DFT results

NiSmB3C (space group No. 121) by r2SCAN => bulk modulus 204 GPa
Cd4Cu5Mg (space group No. 83) by r2SCAN => bulk modulus 98 GPa
BeCuF4 (space group No. 14) by r2SCAN+U+rVV10 => bulk modulus 47 GPa
LiSi3As3 (space group No. 12) by r2SCAN+rVV10 => bulk modulus 32 GPa
Ni5HfO4(BO3)2 (space group Pnma) by r2SCAN+U => bulk modulus 179 GPa
Bi12LaSr15Br4 (space group No. 139) by r2SCAN+rVV10 => bulk modulus 32 GPa
Al5Nb (space group No. 190) by r2SCAN => bulk modulus 117 GPa
Ta2CN (space group No. 194) by r2SCAN => bulk modulus 341 GPa
CoNi4 (space group I4/m) by r2SCAN => bulk modulus 219 GPa
Mo6BaO12 (space group No. 148) by r2SCAN => bulk modulus 110 GPa
LiNbO2 (lithium niobite) (space group No. 194) by r2SCAN => bulk modulus 167 GPa
Cu3K3SeS2 (space group No. 63) by r2SCAN+rVV10 => bulk modulus 47 GPa